Simulation summary

Formula  Symmetry  Functional  Result
MgGeP2  I-42d, no. 122  r²SCAN  mean Bader charge (Mg) 1.62 e; mean Bader charge (Ge) 0.78 e; mean Bader charge (P) -1.20 e
Ag6Zn5Al  Cmmm, no. 65  r²SCAN  mean Bader charge (Ag) -0.45 e; mean Bader charge (Zn) 0.30 e; mean Bader charge (Al) 1.20 e